Calculations on gaseous BiH2 (name: bismuth dihydride) with ωB97M-V//ωB97X-D3(BJ) yield a Bi 6p component of the MO emptied upon vertical ionization of 99 % and a root-mean-square radius of the orbital emptied on vertical ionisation of 1.7 angstrom.

Calculations on gaseous Bi(SH)2 (name: bis(sulfanyl)bismuth) with ωB97M-V//ωB97X-D3(BJ) yield a Bi 6p component of the MO emptied upon vertical ionization of 76 %, a S 3p component of the MO emptied upon vertical ionization of 20 % and a root-mean-square radius of the orbital emptied on vertical ionisation of 2.0 angstrom.